formula, space group, case, method, E_vac − E_F [eV]
orthorhombic CNb2S2, #65, (0 1 0) surface plane, r2SCAN, 4.9